Computed values

[PBEsol] Si₃Ge₂Sn(112̄0) surface (space group P3m1, No. 156), H-passivated thin film, t = 6.0 Å: ionization potential = 4.70 eV
[r2SCAN] ordered Al₀.₂₅In₀.₇₅P₀.₅As₀.₅ (space group P1, No. 1): calculated density = 4.735 g/cm^3, average nearest-neighbor distance = 2.476 Å, a-axis lattice constant = 7.209 Å, lattice parameter b = 8.333 Å, c-axis lattice parameter = 8.333 Å, average nearest-neighbor distance around In (CN = 4) = 2.592 Å